DFT results

ZrTa2W3 (P2/m, #10) by MACE-MPA-0 (machine-learned potential) -> lowest zone-center optical phonon frequency (negative if imaginary) 85.10 cm^-1
CsLuSeTe (R3m, #160) by DFT-r2SCAN -> effective mass of electrons 0.45 m_0
Ga2Al2As3Sb (C2, #5), -3% biaxial strain in (001), no Poisson relaxation by DFT-HSE06 -> calculated band gap 1.54 eV
ordered Hf0.25Zr0.75N (Pm-3m, #221) by DFT-PBEsol -> average DOS within approximately ±0.2 eV of the Fermi level 0.322 states/eV per atom, Voigt–Reuss–Hill shear modulus 164.4 GPa, E_Hill 411.0 GPa, C11 612.0 GPa, C12 105.4 GPa, C44 122.2 GPa